First-principles data

Q: What does HSE06 give for CrInMnS4 [#74]?
A: The calculated least direct gap is 2.25 eV and the calculated band gap with spin-orbit coupling is 2.24 eV.

Q: What does r2SCAN give for O2V(R) (non-spin-polarized)?
A: The energy of formation is -2.55 eV per atom.
When VO2 (tetragonal, P42/mnm) is measured, the formation enthalpy is -713 kJ/mol.

Task: estimate the r2SCAN result for the (210) surface of cubic Laves phase HfW2.
Answer: surface energy 3.42 J/m²

Q: What does r2SCAN give for InRu2Y2 [#127]?
A: The energy of formation is -0.40 eV per atom.

Q: What does r2SCAN give for BiNiO6Sr2 [#14]?
A: The volume is 12.8 Å³ per atom.

Task: estimate the r²SCAN+rVV10 result for IrMo2Nb3Te8 [#1].
Answer: volume 26.5 Å³ per atom

Task: estimate the DD-RSH-CAM with spin-orbit coupling result for BeS2Zn [#26].
Answer: calculated band gap 5.11 eV

Q: What does r²SCANh give for Ga13In14P27Sb2 [#146]?
A: The volume is 23.4 Å³ per atom.

Q: What does r2SCAN give for Hf5Pb2B8 [P-6m2]?
A: The net moment is 0.00 μB per atom.

Task: estimate the r²SCAN+rVV10 result for C3Hf4Sb2 [#164].
Answer: volume 17.2 Å³ per atom

Q: What does r²SCAN+U give for AsCs8Mo3O16 [#2]?
A: The shear modulus is 8 GPa and the Young's modulus is 22 GPa.

Task: estimate the r²SCAN+rVV10 result for Cd2Zn2PSe2Br [Pc].
Answer: shear modulus 17 GPa and Young's modulus 46 GPa

Q: What does HSE06 give for BiO32Sr12Ta7 [#1]?
A: The volume is 15.6 Å³ per atom.

Task: estimate the r2SCAN result for the (001) surface of Ag6HfY [#99] (slab: large).
Answer: adsorption energy of O by r2SCAN 1.85 eV

Q: What does r2SCAN give for the (001) surface of W3Ge [P4/nmm]?
A: The surface energy is 1.21 J/m².

Q: What does r²SCAN+U give for CrO5Ti2 [#2]?
A: The density is 4.48 g/cm³ and the energy above competing phases is -1 meV/atom.